{"compound": "gas-phase dissociative electron attachment e⁻ + AlH2(OtBu) → AlH2 + OtBu⁻", "method": "ωB97M-V//ωB97X-D3(BJ)", "remark": "not checked against measurements", "thermochemical threshold energy at 0 K [eV]": 3.28}